Formula	Space group	Functional	Result
Mg₂Rh₅SnP₂	P4/mbm	r²SCAN	ε′(633 nm) 0.18; imaginary part of the dielectric constant at a wavelength of 633 nm 15
PdAs	P6₃/mmc	r²SCAN	imaginary dielectric function ε2 (interband only) at 0.5 eV 70; imaginary dielectric function ε2 (interband only) at 0.75 eV 46; imaginary dielectric function ε2 (interband only) at 1 eV 41; imaginary dielectric function ε2 (interband only) at 1.25 eV 33; imaginary dielectric function ε2 (interband only) at 1.5 eV 25; imaginary dielectric function ε2 (interband only) at 2 eV 12